{"compound": "monoclinic Pt2Rh3Fe2", "space_group": "C2/m", "method": "PBEsol", "remark": "not the ground state", "magnetic moment per atom [μ_B/atom]": 0.98}
{"compound": "orthorhombic Ni7Co3", "space_group": "Amm2", "method": "EAM (force field)", "bulk modulus B [GPa]": 194}
{"compound": "trigonal Sc2GeTe", "space_group": "P3m1", "method": "PBEsol", "formation energy per atom [eV per atom]": -0.97}
{"compound": "orthorhombic Ag2SbGaTe4", "space_group": "Ama2", "method": "PET-MAD-S 1.6 (machine-learned potential)", "highest Γ-point phonon frequency of the simulation cell [cm^-1]": 219.6, "energy relative to the Fmm2 ordering [meV per atom]": 36.48}
{"compound": "Mg2ScMoO6", "space_group": "C2/m", "method": "LDA", "DOS within ~0.2 eV of EF [states/eV per atom]": 0.368}
{"compound": "monoclinic Mn2CrBr6", "space_group": "C2/m", "method": "rev-vdW-DF2", "calculated band gap [eV]": 0.00}
{"compound": "orthorhombic Sn2Si4C5Ge", "space_group": "Pmm2", "system": "pressurized to 10 GPa", "method": "r2SCAN", "DOS within ~0.4 eV of EF [states/eV per atom]": 0.077}
{"compound": "La2Rh3Cd", "space_group": "R-3m", "system": "on the lattice of La2Rh3Zn", "method": "HSE06", "second-order elastic constant C33 [GPa]": 296.9, "second-order elastic constant C44 [GPa]": 42.64, "Poisson's ratio (Voigt–Reuss–Hill average)": 0.351, "longitudinal wave speed cL in a polycrystal [km s⁻¹]": 4.476, "transverse sound velocity vt of the polycrystalline aggregate [km s⁻¹]": 2.146, "Debye temperature from elastic constants [K]": 269.5}